## bilayer of α-In2Se3 (fourfold side down) in AbBcA BaAcB stacking, sites lettered from the bottom, anions in capitals
rev-vdW-DF2 in Quantum ESPRESSO on VASP's geometries results
remark: not checked against measurements; rough, as the gap is nearly or fully closed; a layer's own planes slip at some shifts, so it may keep its form only by symmetry
electrostatic potential step (vacuum above minus below): -1890.3 mV